DFT results

O at the Σ = 9 (114)[1-10] symmetric tilt grain boundary in bcc W, interstitial segregant, 2.35 atoms/nm² of boundary | LAK + Landauer transport (remark: the same calculation in r2SCAN missed its lab check on pure metals' clean boundaries; the functionals differ widely on the added resistance; may not be converged) | specific resistance added to the clean boundary's: 0.13 fΩ m² | specific resistance: 1.68 fΩ m² | mean electron reflection probability: 56.2 % | Landauer conductance per area: 0.3351 ×10¹⁵ S/m²
Zn at the Σ3 (111)[1-10] symmetric tilt grain boundary (coherent twin) in fcc Ir, substituting for Ir, 5.21 solute atoms per nm² | PBEsol+SOC + Landauer transport (remark: the same calculation in r2SCAN missed its lab check on pure metals' clean boundaries; may not be converged) | specific resistance added to the clean boundary's: 0.527 fΩ m² | specific resistance: 0.665 fΩ m² | mean electron reflection probability: 54.7 % | Landauer conductance per area: 0.8234 ×10¹⁵ S/m²
Mg-decorated Σ9 (221)[1-10] symmetric tilt grain boundary in fcc Rh, replacing Rh, 4.62 solute atoms per nm² | LAK + Landauer transport (remark: the same calculation in r2SCAN missed its lab check on pure metals' clean boundaries; may not be converged) | specific resistance added to the clean boundary's: 0.262 fΩ m² | specific resistance: 0.659 fΩ m² | mean electron reflection probability: 60.0 % | Landauer conductance per area: 0.9107 ×10¹⁵ S/m²